According to r2SCAN+U, NiInO3 in R3, No. 146 has a largest atomic moment of 1.56 μB, a magnetisation of 0.22 T and a lead of parallel spins over the best other order of 16 meV per magnetic atom. At the r2SCAN level, YRhSi in Pnma, No. 62 shows a mean absorption of a small sphere in water from 700 to 1350 nm of 6.7 μm² per μm³ and a mean absorption of a small sphere in water from 400 to 700 nm of 15.1 μm² per μm³. According to r2SCAN+rVV10, averaged at 300 K, hexagonal Na3Sb in P63/mmc, No. 194 has a mean hole mass of 1.42 mₑ. In experiments on TlF (Pbcm), the density is 8.23 g/cm³ (277 K). According to vdW-DF-cx, TlF in Pbcm, No. 57 has a density of 8.82 g/cm³ and an energy above competing phases of -197 meV/atom. At the r2SCAN level, Ca4Y2NiPt in Amm2, No. 38 shows a net moment of 0.19 μB/atom. According to r2SCAN, CsRbBr6 in R-3m has a theoretical band gap of 2.27 eV. According to r2SCAN, La2TiO4S in Imm2 has a volume of 18.1 Å³/atom. According to HSE06, TlCuSe in P4/nmm, No. 129 has a theoretical least direct gap of 1.49 eV.